{"formula": "interstitial N in a stack of monoclinic HfO2(010) between TiN(001) electrodes with 7.5 more O per nm²", "case": "in the electrode's outer plane at interface 1, 9.4×10¹³ per cm²", "xc": "DFT-HSE06", "remark": "one site in one model; only its sign was checked against measurements", "shift of the electron barrier (positive if the effective work function rises) [eV]": 0.10}
{"formula": "interstitial H in a stack of orthorhombic Hf0.5Zr0.5O2 between TiN(111) electrodes", "case": "1.8 Å from the electrode's outer plane at interface 2, 6.3×10¹³ per cm²", "xc": "DFT-HSE06", "remark": "one site in one model; the oxide holds a little charge at the Fermi level; run without spin; only its sign was checked against measurements", "shift of the electron barrier (positive if the effective work function rises) [eV]": 0.06}
{"formula": "interstitial O in a stack of monoclinic HfO2(010) between Mo(110) electrodes", "case": "1.4 Å from the electrode's outer plane at interface 2, 9.4×10¹³ per cm²", "xc": "DFT-HSE06", "remark": "one site in one model; only its sign was checked against measurements", "shift of the electron barrier (positive if the effective work function rises) [eV]": 0.11}
{"formula": "interstitial F in a Ti3AlC(001)/a-HfO2/Ti3AlC(001) stack", "case": "1.7 angstrom from the electrode's outer atomic plane at interface no. 1, 7.2×10¹³ per square centimetre", "xc": "DFT-HSE06", "remark": "one site in one model; includes a false magnetism of the electrode; only its sign was checked against measurements", "shift of the electron barrier (positive if the effective work function rises) [eV]": -0.02}
{"formula": "La_Zr in the TiN(001)/m-ZrO2(010)/TiN(001) stack with 5.5 excess O per nm²", "case": "2.8 Å from the electrode's outermost atomic layer at interface 1, bonded to 7 O, 9.2×10¹³ cm⁻²", "xc": "DFT-PBEsol", "remark": "one site in one model; includes a wider rearrangement of the stack; another form of the defect shifts it differently; only its sign was checked against measurements", "shift of the electron barrier (positive if the effective work function rises) [eV]": 0.23}
{"formula": "O vacancy in a stack of monoclinic HfO2(010) sandwiched between Pt(111) electrodes", "case": "site coordinated to 3 Hf and 1 Pt, 2.1 Å from the electrode's surface plane at interface 2, 9.4×10¹³ cm⁻²", "xc": "LAK", "remark": "one site in one model; run without spin; only its sign was checked against measurements", "shift of the electron barrier (positive if the effective work function rises) [eV]": -0.34}
{"formula": "substitutional Al at the Hf site in an amorphous HfO2 stack between W(110) electrodes with 6.2 extra O/nm²", "case": "site in the amorphous HfO2 film with 7 O bonds, 3.1 Å from the electrode's outermost plane at interface 1, 8.8×10¹³ cm⁻²", "xc": "LAK", "remark": "one site in one model; includes a wider rearrangement of the stack; only its sign was checked against measurements", "shift of the electron barrier (positive if the effective work function rises) [eV]": 0.15}
{"formula": "N on O's site in a stack of monoclinic HfO2(001) between TaN(001) electrodes", "case": "2.1 Å from the electrode's outer plane at interface 1, at a site bonded to 2 Hf + 1 Ta, 7.5×10¹³ per cm²", "xc": "LAK", "remark": "one site in one model; includes a wider rearrangement of the stack; only its sign was checked against measurements", "shift of the electron barrier (positive if the effective work function rises) [eV]": -0.29}